At the PBE level, Ge5Si9 [C2, #5] (ε_biax = +1.6% in the (001) plane) shows a first-shell Si bond distance (max.) of 2.461 Å and an ε_zz (z normal to the (001) plane) of -0.881 %.

At the r²SCAN level, Sn4Si4C5Ge3 [Pm, #6] (ε_biax = -1.5% in the (100) plane) shows a first-shell Si bond distance (max.) of 2.020 Å and an ε_zz (z normal to the (100) plane) of 0.922 %.